r²SCAN run on ScPtNiGa [P6₃mc], (10-10) facet, 7.2 Å film finished: calculated E_gap = 0.00 eV
HSE12s run on V₅Mo₇ [C2/m], (100) facet, 19.4 Å film finished: calculated E_gap = 0.00 eV
DD-r2SCANH run on PbCd₃Se₃S [Cm] finished: calculated E_gap = 2.23 eV
r²SCAN run on ScAlN2 [P4/nmm], (100) surface, 12.3 Å film finished: calculated E_gap = 1.08 eV